Task: estimate the r2SCAN+U result for Co2 O7 P2 in P-1.
Answer: bulk-to-shear modulus ratio 2.44, longitudinal sound velocity 7.31 km/s, vt 3.76 km/s, Debye sound velocity vD 4.21 km/s, characteristic Debye temperature Θ 567 K and κ_min 1.7 W/m-K

Q: What does r2SCAN give for Al1 In1 Mg1 Y1 in Pmmm (remark: metallic, and in good metals electrons carry most of the heat)?
A: The bulk-to-shear modulus ratio is 1.22, the longitudinal sound velocity is 5.27 km/s, the vt is 3.30 km/s, the Debye sound velocity vD is 3.64 km/s, the characteristic Debye temperature Θ is 384 K and the κ_min is 0.83 W/m-K.

Q: What does r2SCAN give for Ba2 F2 O2 in C2/m?
A: The bulk-to-shear modulus ratio is 2.25, the longitudinal sound velocity is 4.51 km/s, the vt is 2.38 km/s, the Debye sound velocity vD is 2.66 km/s, the characteristic Debye temperature Θ is 302 K and the κ_min is 0.75 W/m-K.

Q: What does r2SCAN give for Pd7InS2 in I4/mmm (remark: metallic, and in good metals electrons carry most of the heat)?
A: The bulk-to-shear modulus ratio is 4.28, the longitudinal sound velocity is 4.49 km/s, the vt is 1.89 km/s, the Debye sound velocity vD is 2.14 km/s, the characteristic Debye temperature Θ is 253 K and the κ_min is 0.73 W/m-K.

Q: What does r2SCAN+U give for Ba1 Fe3 O12 P3 in Imma?
A: The bulk-to-shear modulus ratio is 2.09, the longitudinal sound velocity is 6.74 km/s, the vt is 3.65 km/s, the Debye sound velocity vD is 4.07 km/s, the characteristic Debye temperature Θ is 522 K and the κ_min is 1.4 W/m-K.

Task: estimate the r2SCAN+rVV10 result for P4 Si1 Sr4 in P-43n.
Answer: bulk-to-shear modulus ratio 1.60, longitudinal sound velocity 5.35 km/s, vt 3.13 km/s, Debye sound velocity vD 3.47 km/s, characteristic Debye temperature Θ 346 K and κ_min 0.73 W/m-K

Task: estimate the r2SCAN result for Au2 Ni1 Sr6 in R-3 (remark: metallic, and in good metals electrons carry most of the heat).
Answer: bulk-to-shear modulus ratio 1.97, longitudinal sound velocity 2.53 km/s, vt 1.39 km/s, Debye sound velocity vD 1.55 km/s, characteristic Debye temperature Θ 135 K and κ_min 0.25 W/m-K

Task: estimate the r2SCAN result for Ti(PO4)F in C2/c.
Answer: bulk-to-shear modulus ratio 1.32, longitudinal sound velocity 6.77 km/s, vt 4.16 km/s, Debye sound velocity vD 4.59 km/s, characteristic Debye temperature Θ 597 K and κ_min 1.6 W/m-K

Q: What does r2SCAN+U give for In1 Mo1 O4 Zn1 in Imma?
A: The bulk-to-shear modulus ratio is 2.78, the longitudinal sound velocity is 6.05 km/s, the vt is 2.98 km/s, the Debye sound velocity vD is 3.35 km/s, the characteristic Debye temperature Θ is 431 K and the κ_min is 1.3 W/m-K.

Task: estimate the r2SCAN+U result for O11 P3 V2 in P-1.
Answer: bulk-to-shear modulus ratio 1.72, longitudinal sound velocity 7.03 km/s, vt 4.02 km/s, Debye sound velocity vD 4.47 km/s, characteristic Debye temperature Θ 576 K and κ_min 1.6 W/m-K

Q: What does r2SCAN give for RhPdPtSn in Pmmm (remark: metallic, and in good metals electrons carry most of the heat)?
A: The bulk-to-shear modulus ratio is 2.87, the longitudinal sound velocity is 4.65 km/s, the vt is 2.27 km/s, the Debye sound velocity vD is 2.55 km/s, the characteristic Debye temperature Θ is 302 K and the κ_min is 0.81 W/m-K.

Task: estimate the r2SCAN result for B1 Ga2 Ni2 Y1 in P4/mmm (remark: metallic, and in good metals electrons carry most of the heat).
Answer: bulk-to-shear modulus ratio 1.76, longitudinal sound velocity 5.88 km/s, vt 3.34 km/s, Debye sound velocity vD 3.72 km/s, characteristic Debye temperature Θ 458 K and κ_min 1.2 W/m-K

Q: What does r2SCAN give for Ge6 Sr7 in Pnma (remark: metallic, and in good metals electrons carry most of the heat)?
A: The bulk-to-shear modulus ratio is 1.42, the longitudinal sound velocity is 4.02 km/s, the vt is 2.42 km/s, the Debye sound velocity vD is 2.68 km/s, the characteristic Debye temperature Θ is 256 K and the κ_min is 0.51 W/m-K.

Task: estimate the r2SCAN result for BaCaAs2O7 in P-1.
Answer: bulk-to-shear modulus ratio 2.93, longitudinal sound velocity 4.47 km/s, vt 2.16 km/s, Debye sound velocity vD 2.43 km/s, characteristic Debye temperature Θ 293 K and κ_min 0.80 W/m-K

Q: What does r2SCAN give for Ge2 Ir1 La4 in C2/m (remark: metallic, and in good metals electrons carry most of the heat)?
A: The bulk-to-shear modulus ratio is 2.26, the longitudinal sound velocity is 3.55 km/s, the vt is 1.87 km/s, the Debye sound velocity vD is 2.09 km/s, the characteristic Debye temperature Θ is 205 K and the κ_min is 0.44 W/m-K.

Q: What does r2SCAN give for Ba12Zn6Al in Im-3 (remark: metallic, and in good metals electrons carry most of the heat)?
A: The bulk-to-shear modulus ratio is 1.91, the longitudinal sound velocity is 2.37 km/s, the vt is 1.31 km/s, the Debye sound velocity vD is 1.46 km/s, the characteristic Debye temperature Θ is 125 K and the κ_min is 0.23 W/m-K.

Task: estimate the r2SCAN result for Ti4Fe3Ni in Pmmm (remark: metallic, and in good metals electrons carry most of the heat).
Answer: bulk-to-shear modulus ratio 1.71, longitudinal sound velocity 5.92 km/s, vt 3.39 km/s, Debye sound velocity vD 3.77 km/s, characteristic Debye temperature Θ 474 K and κ_min 1.3 W/m-K

Q: What does r2SCAN give for Al2 Au8 Mn1 in P-1 (remark: metallic, and in good metals electrons carry most of the heat)?
A: The bulk-to-shear modulus ratio is 4.96, the longitudinal sound velocity is 3.32 km/s, the vt is 1.32 km/s, the Debye sound velocity vD is 1.50 km/s, the characteristic Debye temperature Θ is 172 K and the κ_min is 0.50 W/m-K.

Q: What does r2SCAN give for Al1 Cr4 Mn1 S8 in F-43m (remark: metallic, and in good metals electrons carry most of the heat)?
A: The bulk-to-shear modulus ratio is 2.22, the longitudinal sound velocity is 6.27 km/s, the vt is 3.32 km/s, the Debye sound velocity vD is 3.71 km/s, the characteristic Debye temperature Θ is 421 K and the κ_min is 1.0 W/m-K.

Q: What does r2SCAN give for Bi1 Rh4 Sb12 in Im-3 (remark: metallic, and in good metals electrons carry most of the heat)?
A: The bulk-to-shear modulus ratio is 1.88, the longitudinal sound velocity is 4.43 km/s, the vt is 2.47 km/s, the Debye sound velocity vD is 2.75 km/s, the characteristic Debye temperature Θ is 283 K and the κ_min is 0.62 W/m-K.

Q: What does r2SCAN give for Ir1 Rh4 Zn1 in Pmmm (remark: metallic, and in good metals electrons carry most of the heat)?
A: The bulk-to-shear modulus ratio is 2.14, the longitudinal sound velocity is 5.63 km/s, the vt is 3.02 km/s, the Debye sound velocity vD is 3.37 km/s, the characteristic Debye temperature Θ is 419 K and the κ_min is 1.1 W/m-K.

Task: estimate the r2SCAN result for RuAgZn in P4/nmm (remark: metallic, and in good metals electrons carry most of the heat).
Answer: bulk-to-shear modulus ratio 2.21, longitudinal sound velocity 4.79 km/s, vt 2.55 km/s, Debye sound velocity vD 2.85 km/s, characteristic Debye temperature Θ 345 K and κ_min 0.91 W/m-K

Q: What does r2SCAN+rVV10 give for Ba3AlAs3 in Cmce?
A: The bulk-to-shear modulus ratio is 2.08, the longitudinal sound velocity is 3.74 km/s, the vt is 2.03 km/s, the Debye sound velocity vD is 2.26 km/s, the characteristic Debye temperature Θ is 211 K and the κ_min is 0.43 W/m-K.

Task: estimate the r2SCAN result for Nb5 Ta2 W5 in C2/m (remark: metallic, and in good metals electrons carry most of the heat).
Answer: bulk-to-shear modulus ratio 3.50, longitudinal sound velocity 4.73 km/s, vt 2.15 km/s, Debye sound velocity vD 2.43 km/s, characteristic Debye temperature Θ 281 K and κ_min 0.76 W/m-K